Calculations on interstitial C next to interstitial H in 4H-SiC (space group P63mc) (4H polytype, charge 0, spin 1/2, about Cs symmetry, nucleus: C with 4 Si at 1.88 to 1.91 Å, 3.01 Å from the atom with the most spin, mean of 2 alike) with HSE yield a carbon-13 contact hyperfine coupling of 18.1 MHz, a ¹³C anisotropic hyperfine parameter b (A∥ = a + 2b) of 1.78 MHz, a net unpaired spin inside the atomic Voronoi polyhedron of 0.017 electrons, a Ns↑ − Ns↓ in the atom's PAW sphere of 0.003 electrons and a p-orbital spin population in the atom's PAW sphere of 0.008 electrons.